Computed values

[r²SCAN] diffusion of the pair of substitutional Al and a vacancy on Ta sites along the (10-13) twin boundary in WC-type TaN (remark: not checked against measurements; not relaxed in its magnetic state): lowest activation energy for migration along the boundary minus that in the bulk = -0.88 eV, migration barrier in the easiest direction minus the bulk's, plus the segregation energy = -3.73 eV
[PBEsol] diffusion of the pair of substitutional Si and a vacancy on Ni sites along the coincidence interface of NiAl(110) with Si-terminated 3C-SiC(111), matched at 10:14 surface cells, rotated by 10.9°, SiC strained by 1.4% and -0.6% (remark: the same calculation in r2SCAN missed its lab check; an idealized interface; a path might leave an antisite behind; the defect's lowest form includes an antisite, and might come apart): lowest activation energy for migration along the boundary minus that in the bulk = 0.58 eV, migration barrier in the easiest direction minus the bulk's, plus the segregation energy = -0.46 eV
[PBEsol] diffusion of the O vacancy along the Σ3 (112)[1-10] symmetric tilt grain boundary in rock-salt MgO, defect charge state 0 (remark: the same calculation in r2SCAN missed its lab check; not relaxed in its magnetic state): lowest activation energy for migration along the boundary minus that in the bulk = -1.85 eV, migration barrier in the easiest direction minus the bulk's, plus the segregation energy = -2.63 eV